{"compound": "Ti2NbPd8", "space_group": "C2/m", "system": "(001)-oriented surface, 6.0 Å film", "method": "HSE06", "work function [eV]": 4.11}